Calculated properties

Formula & Symmetry & Case & Functional & Remark & Result \\
\hline
ZnSiN2 (zinc silicon nitride) & P-6m2 & - & r2SCAN+rVV10 & - & electronic DOS in a window of about ±0.2 eV centered on the Fermi energy 0.256 states/eV per atom; mean Fermi velocity ⟨v_F⟩ 5.125 10⁵ m/s \\
Bi2PbSn & R3m & - & LDA & - & electronic DOS in a window of about ±0.2 eV centered on the Fermi energy 0.530 states/eV per atom; mean Fermi velocity ⟨v_F⟩ 10.01 10⁵ m/s \\
Ag4In2SbSn & Pmm2 & pressure: 6 GPa & LAK & - & electronic DOS in a window of about ±0.2 eV centered on the Fermi energy 0.377 states/eV per atom \\
K2O6WZr & P4/mmm & (100)-plane biaxial strain: -2.4% & PBE & - & electronic DOS in a window of about ±0.2 eV centered on the Fermi energy 0.110 states/eV per atom; strain-induced change in total energy 18.97 meV atom⁻¹; mean in-plane normal stress in the tension-positive convention -9.999 GPa \\
AgCuIr & P3m1 & - & PBEsol & - & electronic DOS in a window of about ±0.2 eV centered on the Fermi energy 0.741 states/eV per atom \\
CGe4Si3 & Cm & (001)-plane biaxial strain: -3.6%, cell clamped out of plane & PBEsol & - & electronic DOS in a window of about ±0.2 eV centered on the Fermi energy 0.131 states/eV per atom; strain-induced change in total energy 36.29 meV atom⁻¹; mean in-plane normal stress in the tension-positive convention -9.120 GPa \\
GeNa6S & P-6m2 & pressure: 2 GPa & PBE & - & electronic DOS in a window of about ±0.2 eV centered on the Fermi energy 0.262 states/eV per atom \\
AgRu & P-6m2 & - & r2SCAN & - & electronic DOS in a window of about ±0.2 eV centered on the Fermi energy 0.664 states/eV per atom; spin polarization around the Fermi energy -25.44 % \\
Mo2N & I41/amd & +2.4% biaxial strain in the (001) plane & PBE & - & electronic DOS in a window of about ±0.2 eV centered on the Fermi energy 0.673 states/eV per atom \\
SeTe2Zn3 & P-3m1 & - & r2SCAN & - & electronic DOS in a window of about ±0.2 eV centered on the Fermi energy 0.319 states/eV per atom \\
O6Pb2RuTi & Pmm2 & (001)-plane biaxial strain: +1.6% & r2SCAN & doubtful: the k-mesh, or the interpolation on it, may be too coarse & electronic DOS in a window of about ±0.2 eV centered on the Fermi energy 0.137 states/eV per atom; spin polarization around the Fermi energy -67.99 % \\
In6LaSc & P4/mmm & (001)-plane biaxial strain: +2.4% & PBEsol & doubtful & electronic DOS in a window of about ±0.2 eV centered on the Fermi energy 0.514 states/eV per atom; strain-induced change in total energy 9.660 meV atom⁻¹ \\
AlSc3 & P6_3/mmc & - & LDA & - & electronic DOS in a window of about ±0.2 eV centered on the Fermi energy 1.595 states/eV per atom \\
Co3Pd & R-3m & (0001)-plane biaxial strain: -0.75% & PBE & - & electronic DOS in a window of about ±0.2 eV centered on the Fermi energy 1.155 states/eV per atom; mean Fermi velocity ⟨v_F⟩ 2.899 10⁵ m/s; spin polarization around the Fermi energy -71.14 %; max. atomic spin moment m_s 1.764 μB; strain-induced change in total energy 1.589 meV atom⁻¹; mean in-plane normal stress in the tension-positive convention -3.023 GPa \\
In3Lu & Pm-3m & - & LDA & - & electronic DOS in a window of about ±0.2 eV centered on the Fermi energy 0.421 states/eV per atom \\
HfNiRu2Si4 & Pm & +1% [001] uniaxial strain & r2SCAN & - & electronic DOS in a window of about ±0.2 eV centered on the Fermi energy 0.297 states/eV per atom; strain-induced change in total energy 0.675 meV atom⁻¹; uniaxial stress σ (positive in tension) 1.549 GPa \\